{"formula": "Mn4Be", "sg": "Pm-3m, No. 221", "xc": "r2SCAN", "density [g/cm³]": 5.20, "energy above competing phases [meV/atom]": 483, "cohesive energy [eV/atom]": 2.93, "states at Fermi level [per eV per atom]": 0.82}
{"formula": "Mg5Fe2O8", "sg": "P-3m1, No. 164", "xc": "r2SCAN", "bulk modulus [GPa]": 100}
{"formula": "Ba3RuO5", "sg": "Pnnm, No. 58", "xc": "r2SCAN", "volume [Å³/atom]": 16.7}
{"formula": "KNaBa2S3", "sg": "R3m", "xc": "AFQMC on cohesion (with the RPA's size correction)", "cohesive energy by AFQMC [eV per atom]": 3.99, "share of the cohesive energy that comes from correlation [%]": 30}